Simulation summary

We ran HSE06@PBE on wurtzite-derived MgGeN$_2$ (100) (thickness t = 8.3 Å) and found that its EA is 3.29 eV.